{"formula": "BaB2HfO6", "sg": "R-3, no. 148", "xc": "DFT (PBEsol)", "heat of formation [eV/atom]": -3.02}
{"formula": "AlCuRhPt", "sg": "P42/mmc, no. 131", "xc": "PBEsol+DMFT", "long-time d-shell moment in the paramagnet (maximum over sites) [μB]": 0.069, "highest instantaneous on-site magnetic moment of the d electrons [μB]": 1.120, "quasiparticle mass renormalisation": 1.074}
{"formula": "Sn3S5Se", "sg": "P31m, no. 157", "case": "under biaxial strain of +1.5% in the (0001) plane, other dimensions fixed", "xc": "r2SCAN+D3(BJ)", "remark": "without LO-TO splitting", "highest-frequency Γ mode without LO–TO splitting [1/cm]": 325}
{"formula": "Ru2HfGe", "sg": "Fm-3m, no. 225", "xc": "optB88-vdW", "average DOS within approximately ±0.2 eV of the Fermi level [states/eV per atom]": 0.108}
{"formula": "LuAgO", "sg": "P4/nmm", "xc": "r2SCAN meta-GGA", "wavenumber of the lowest-lying optical phonon at the Brillouin zone centre (negative if imaginary) [1/cm]": 40.09}
{"formula": "InRh3Mg2", "sg": "Cmmm, no. 65", "case": "-2.25% strain along [100], no Poisson relaxation", "xc": "r2SCAN meta-GGA", "⟨d_NN⟩ [Å]": 2.671, "distance from rhodium to the closest atom in its first coordination shell [Å]": 2.671, "longest Rh bond length in the first coordination shell [Å]": 2.728}
{"formula": "GaInPdBa", "sg": "R3m, no. 160", "xc": "HSE06 hybrid DFT", "compression modulus [GPa]": 48}
{"formula": "BaMg2SbBi", "sg": "P3m1, no. 156", "xc": "r2SCAN meta-GGA", "electron effective mass m* [m0]": 0.34}
{"formula": "AuAg2Pt3Ca3Sr3", "sg": "C2, no. 5", "case": "(100) plane strained biaxially by +1.2%", "xc": "rVV10", "average DOS within approximately ±0.4 eV of the Fermi level [states/eV per atom]": 0.414}
{"formula": "SrSnO3", "sg": "Imma", "case": "+4.5% shear strain between [001] and [100]", "xc": "DFT (PBEsol)", "total (electronic + ionic) dielectric constant": 18.5, "measured": "unstrained SrSnO3 (perovskite, Pnma): static permittivity 18 (ceramic, 293 K, at 1 MHz)"}
{"formula": "ordered Ga0.5Al0.5P0.5As0.5", "sg": "R3m, no. 160", "case": "using the InAlPAs cell parameters", "xc": "r2SCAN meta-GGA", "⟨d_NN⟩ [Å]": 2.479, "mean bond length between the Ga site and its 4 nearest neighbours [Å]": 2.511}
{"formula": "Zn3Cd3S2Te4", "sg": "Cm, no. 8", "case": "(001) plane strained biaxially by +1.5%", "xc": "Stillinger-Weber (force field)", "strain-induced change in total energy [meV atom⁻¹]": 4.217, "average of the two in-plane principal stresses (tension taken as positive) [GPa]": 1.601}
{"formula": "IrCsS2", "sg": "R3m, no. 160", "xc": "HISS", "calculated E_g^dir [eV]": 3.055}
{"formula": "SrAl2S4", "sg": "I422", "xc": "SG4", "single-crystal elastic constant C33 [GPa]": 126.8, "single-crystal elastic constant C44 [GPa]": 25.40, "Poisson's ratio (Hill)": 0.237, "polycrystalline longitudinal sound velocity [km s⁻¹]": 5.065, "transverse elastic wave velocity in the polycrystal [km s⁻¹]": 2.974, "Debye temperature (elastic) [K]": 346.8}
{"formula": "TaWMo4", "sg": "Cmmm", "case": "-2% biaxial strain in the (010) plane", "xc": "r2SCAN meta-GGA", "longest Mo bond length in the first coordination shell [Å]": 2.742, "out-of-plane strain normal to (010) [%]": 1.435}
{"formula": "Sn2Si2Ge3C", "sg": "Cmm2, no. 35", "xc": "PET-MAD-S 1.6 (machine-learned potential)", "polycrystalline longitudinal sound velocity [km s⁻¹]": 5.150, "transverse elastic wave velocity in the polycrystal [km s⁻¹]": 2.845, "Debye temperature (elastic) [K]": 340.8}